Calculations on ordered CuSr<sub>0.5</sub>Ca<sub>0.5</sub>MgSiN<sub>3</sub> [C2, no. 5] with hybrid DFT (HSE06) yield a mean distance between the copper site and the 3 closest atoms of 2.147 Å.
Calculations on copper metagermanate [R3c, no. 161] with DFT (r2SCAN) (remark: doubtful) yield a mean distance between the copper site and the 3 closest atoms of 2.018 Å.
With DFT (r2SCAN), we obtain for Y<sub>3</sub>Cu<sub>4</sub>Al<sub>2</sub> [C2/m, no. 12] a mean distance between the copper site and the 3 closest atoms of 2.539 Å.